Crystal; Case; Theory; Remark; Result
amorphous In-Zn oxide (In:Zn = 1:2); "Zn atom (bonded to 4 O; 3.14 Å from the defect) at an O vacancy with one H 2.4 Å away (charge -1; as H on metal; the missing O was bonded to 2 In and 2 Zn; the metals nearest to the vacant site are In at 1.8 Å, Zn at 2.2 Å, In at 2.4 Å, Zn at 2.4 Å and Zn at 3.5 Å)"; LAK on r2SCAN geometries; "such values missed their lab check; a learned potential made the glass; it may ionize in a larger cell; metals trap two of the electrons, and in HSE06 such forms are almost never as stable as charge +1; the sign means little, as η is near 1"; ⁶⁷Zn C_Q -18.8 MHz
amorphous Ga-Zn oxide (Ga:Zn = 1:2); "Zn atom (with a share of the trapped electrons; neighbours O at 1.98, 2.04 and 2.23 Å; nearest metal Zn at 2.34 Å; 4.12 Å from the defect) at interstitial H (charge -1; as a hydroxyl; nearest metals Zn at 2.2 Å, Zn at 2.4 Å, Zn at 2.4 Å, Zn at 2.4 Å and Zn at 2.7 Å)"; HSE06 on r2SCAN geometries; "such values missed their lab check; a learned potential made the glass; metals trap two of the electrons, and in HSE06 such forms are almost never as stable as charge +1; includes a lasting rearrangement of the glass"; "⁶⁷Zn C_Q 23.5 MHz; asymmetry parameter η of the electric field gradient tensor 0.88"
In-Ga-Zn oxide (amorphous, 3:1:1 metal atomic ratio); "Zn atom (bonded to 3 O; to 4 O without the defect; 2.48 Å from the defect) at an O vacancy (charge 0; the missing O was bonded to 3 In and 1 Zn; nearest metals In at 2.0 Å, In at 2.1 Å, Zn at 2.5 Å, In at 2.7 Å and Zn at 2.9 Å)"; r²SCAN; "such values missed their lab check; a learned potential made the glass; it may ionize in a larger cell"; "⁶⁷Zn C_Q 42.6 MHz; asymmetry parameter η of the electric field gradient tensor 0.19"
Ga-Zn-O in the amorphous phase (Ga:Zn at. ratio 2:1); Zn atom (bonded to 4 O at 1.90 to 2.12 Å), no defects, quench #3; LAK on r2SCAN geometries; "such values missed their lab check; a learned potential made the glass"; ⁶⁷Zn C_Q 30.5 MHz
In-Zn-O in the amorphous phase (In:Zn at. ratio 1:5); "Zn atom (bonded to 3 O; to 4 O without the defect; 1.82 Å from the defect) at an O vacancy holding one H (charge -1; as H on metal; the missing O was bonded to 2 In and 1 Zn; nearest metals In at 1.7 Å, Zn at 1.8 Å, In at 2.6 Å, Zn at 2.8 Å and In at 3.0 Å)"; r²SCAN; "such values missed their lab check; a learned potential made the glass; it may ionize in a larger cell; metals trap two of the electrons, and in HSE06 such forms are almost never as stable as charge +1"; "⁶⁷Zn C_Q -13.1 MHz; asymmetry parameter η of the electric field gradient tensor 0.62"
amorphous In-Ga-Zn oxide (In:Ga:Zn = 5:1:6); "Zn atom (bonded to 3 O and 1 H; to 3 O without the defect; 2.08 Å from the defect) at an O vacancy holding two H (charge 0; as two H on metals; the missing O was bonded to 4 Zn; nearest metals Zn at 1.9 Å, Zn at 1.9 Å, Zn at 1.9 Å, Zn at 2.2 Å and Ga at 3.5 Å)"; r²SCAN; "such values missed their lab check; a learned potential made the glass"; "⁶⁷Zn C_Q 46.8 MHz; asymmetry parameter η of the electric field gradient tensor 0.31"
Ga-Zn-O in the amorphous phase (Ga:Zn at. ratio 1:1); "Zn atom (bonded to 4 O; 3.95 Å from the defect) at an O vacancy holding two H (charge +2; as one H on metal and a hydroxyl; the missing O was bonded to 2 Ga and 1 Zn; nearest metals Zn at 1.7 Å, Ga at 1.8 Å, Ga at 3.0 Å, Ga at 3.1 Å and Ga at 3.6 Å)"; r²SCAN; "such values missed their lab check; a learned potential made the glass; includes a lasting rearrangement of the glass"; "⁶⁷Zn C_Q 21.9 MHz; asymmetry parameter η of the electric field gradient tensor 0.61"
amorphous In-Ga-Zn oxide (In:Ga:Zn = 1:1:4); Zn atom (bonded to 4 O at 1.88 to 2.00 Å), defect-free, quenched sample 6; LAK on r2SCAN geometries; "such values missed their lab check; a learned potential made the glass"; ⁶⁷Zn C_Q -17.5 MHz